| compound | space group | functional | calculated band gap [eV] |
|---|---|---|---|
| Pb2PoTe | R-3m | r²SCAN+rVV10 | 0.78 |
| CsHg2Cl5 | P21/m | HSE06 | 3.67 |
| Sn4GePI | Fdd2 | r²SCANh | 0.96 |
| pyrochlore-type indium pyrosilicate | - | HSE06 | 3.71 |
| In2Ga2AsP3 | C2 | r2SCAN | 1.27 |
| AgCd2AlSe4 | I-42m | HSE06 | 1.86 |
| Mg2VIr3 | P4/mmm | r2SCAN | 0.00 |
| Sr2HfNbO6 | C2/m | r2SCAN | 0.00 |
| CaNiF5 | C2/c | r²SCAN+U | 1.64 |
| BiScO4 | P2/c | DD-r²SCANH with spin-orbit coupling | 3.14 |
| half-Heusler ZrRuTe | - | HSE06 | 1.82 |
| NaCaBr5 | Pnma | HSEsol | 2.93 |